Computed values

Within r²SCAN, an O atom (bonded to 2 In and 1 Zn; 3.17 Å from the defect) at interstitial H (charge -1; as H on metal; nearest metals In at 1.7 Å, Zn at 3.2 Å, Ga at 3.4 Å, Ga at 3.7 Å and Zn at 3.8 Å) in amorphous InGaZnO4 with a low mass density of 4.75 g cm⁻³ (remark: such values missed their lab check; a learned potential made the glass; usually not the lowest form at this charge) is found to have a ¹⁷O quadrupole coupling C_Q (eQV_zz/h) of 5.14 MHz and a ηQ of 0.64.